Simulation summary

Calculations on ZrSeS (P21/m, #11) (T = 300 K) with r2SCAN+rVV10 yield a median vg of heat-carrying phonons along the κ_max direction of 2.5 km s⁻¹ and a median phonon scattering time for heat-carrying modes in the direction of best heat conduction of 17 ps.
With r²SCAN, we obtain for KCuCO3F (Pmc21, #26) (T = 300 K) a median group velocity of heat-carrying phonons along the direction of lowest thermal conductivity of 1.8 km s⁻¹ and a τ_median of heat carriers along the axis of smallest κ of 3.9 ps.
With r²SCAN, we obtain for InBa2O3Cl (P4/nmm, #129) (T = 300 K) a median vg of heat-carrying phonons along the κ_max direction of 1.9 km s⁻¹ and a median phonon scattering time for heat-carrying modes in the direction of best heat conduction of 7.6 ps.
Calculations on O1-cobalt dioxide (T = 600 K) with r2SCAN+U+rVV10 yield a median vg of heat-carrying phonons along the κ_max direction of 4.3 km s⁻¹ and a median phonon scattering time for heat-carrying modes in the direction of best heat conduction of 6.5 ps.
With r2SCAN+U, we obtain for Mn4NiO8 (C2/m, #12) (T = 300 K) a median group velocity of heat-carrying phonons along the direction of lowest thermal conductivity of 2.4 km s⁻¹ and a τ_median of heat carriers along the axis of smallest κ of 18 ps.
Calculations on InGeS3 (P-31m, #162) (T = 600 K) with r2SCAN+rVV10 yield a median vg of heat-carrying phonons along the κ_max direction of 2.5 km s⁻¹ and a median phonon scattering time for heat-carrying modes in the direction of best heat conduction of 7.0 ps.
Calculations on RhTeCl (C2/m, #12) (T = 600 K) with r2SCAN+rVV10 yield a median group velocity of heat-carrying phonons along the direction of lowest thermal conductivity of 0.76 km s⁻¹ and a τ_median of heat carriers along the axis of smallest κ of 15 ps.
With r2SCAN+rVV10, we obtain for tantalum trisulfide (P21/m, #11) (T = 600 K) a median group velocity of heat-carrying phonons along the direction of lowest thermal conductivity of 1.4 km s⁻¹ and a τ_median of heat carriers along the axis of smallest κ of 42 ps.
With r2SCAN+rVV10, we obtain for Mo2Te3Se (P-6m2) (at 600 K) a median group velocity of heat-carrying phonons along the direction of lowest thermal conductivity of 1.3 km s⁻¹ and a τ_median of heat carriers along the axis of smallest κ of 66 ps.
With r²SCAN, we obtain for Gd5As2O10I (C2/m, #12) (T = 300 K) a median group velocity of heat-carrying phonons along the direction of lowest thermal conductivity of 1.5 km s⁻¹ and a τ_median of heat carriers along the axis of smallest κ of 8.4 ps.
Calculations on FePdOTe (P4/nmm) (at 300 K) with r²SCAN yield a median group velocity of heat-carrying phonons along the direction of lowest thermal conductivity of 2.2 km s⁻¹ and a τ_median of heat carriers along the axis of smallest κ of 11 ps.
With r2SCAN+rVV10, we obtain for bulk Janus 2H-molybdenum sulfide selenide (T = 300 K) a median vg of heat-carrying phonons along the κ_max direction of 2.7 km s⁻¹ and a median phonon scattering time for heat-carrying modes in the direction of best heat conduction of 35 ps.
Calculations on PaOBr3 (C2/m) (at 300 K) with r2SCAN+rVV10 yield a median group velocity of heat-carrying phonons along the direction of lowest thermal conductivity of 0.81 km s⁻¹ and a τ_median of heat carriers along the axis of smallest κ of 6.5 ps.
With r2SCAN+rVV10, we obtain for KNiPS4 (P42/mnm) (at 300 K) a median group velocity of heat-carrying phonons along the direction of lowest thermal conductivity of 1.3 km s⁻¹ and a τ_median of heat carriers along the axis of smallest κ of 9.9 ps.
Calculations on Zr2La2O5Se2 (I4/mmm, #139) (T = 600 K) with r²SCAN yield a median group velocity of heat-carrying phonons along the direction of lowest thermal conductivity of 1.9 km s⁻¹ and a τ_median of heat carriers along the axis of smallest κ of 15 ps.
Calculations on YAgOTe (P4/nmm) (at 300 K) with r²SCAN yield a median vg of heat-carrying phonons along the κ_max direction of 1.7 km s⁻¹ and a median phonon scattering time for heat-carrying modes in the direction of best heat conduction of 1.0 ps.
With r2SCAN+rVV10, we obtain for SnP2S6 (R3, #146) (T = 300 K) a median group velocity of heat-carrying phonons along the direction of lowest thermal conductivity of 1.7 km s⁻¹ and a τ_median of heat carriers along the axis of smallest κ of 37 ps.
With r²SCAN, we obtain for Sn2K2Si2O7 (P-3m1, #164) (T = 600 K) a median group velocity of heat-carrying phonons along the direction of lowest thermal conductivity of 2.1 km s⁻¹ and a τ_median of heat carriers along the axis of smallest κ of 3.5 ps.
Calculations on PtGeS3 (C2/m, #12) (T = 600 K) with r2SCAN+rVV10 yield a median vg of heat-carrying phonons along the κ_max direction of 2.9 km s⁻¹ and a median phonon scattering time for heat-carrying modes in the direction of best heat conduction of 12 ps.
Calculations on W2SeS3 (P-6m2) (at 300 K) with r2SCAN+rVV10 yield a median vg of heat-carrying phonons along the κ_max direction of 2.5 km s⁻¹ and a median phonon scattering time for heat-carrying modes in the direction of best heat conduction of 68 ps.
Calculations on IrLiNa2O4 (P2/m, #10) (T = 300 K) with r²SCAN yield a median group velocity of heat-carrying phonons along the direction of lowest thermal conductivity of 1.8 km s⁻¹ and a τ_median of heat carriers along the axis of smallest κ of 7.6 ps.
With r2SCAN+rVV10, we obtain for Bi3LaS6 (P21/m, #11) (T = 600 K) a median group velocity of heat-carrying phonons along the direction of lowest thermal conductivity of 0.95 km s⁻¹ and a τ_median of heat carriers along the axis of smallest κ of 9.5 ps.
Calculations on Se2S (C2) (at 600 K) with r2SCAN+rVV10 yield a median vg of heat-carrying phonons along the κ_max direction of 1.9 km s⁻¹ and a median phonon scattering time for heat-carrying modes in the direction of best heat conduction of 2.4 ps.
With r²SCAN, we obtain for NaCu2O2 (Pnma) (at 300 K) a median vg of heat-carrying phonons along the κ_max direction of 2.0 km s⁻¹ and a median phonon scattering time for heat-carrying modes in the direction of best heat conduction of 9.2 ps.